DFT results

| compound | space group | functional | average imaginary part of the interband relative permittivity (800–2500 nm) |
|---|---|---|---|
| ZrCoSi3 | Cmmm | r2SCAN | 25 |